Simulation summary

TlAsTe2 in R3m, neutral Te vacancy (site 2 of 2), 28-atom cell, from the pure elements; HSE06 (remark: doubtful: it includes the strain energy of another functional's geometry); defect formation energy: 1.8 eV
trigonal intermetallic Ti3MoAl2 in P-3m1, neutral antisite Ti on the Mo sublattice, 54-atom supercell, elemental reference states; PBEsol; defect formation energy: 0.8 eV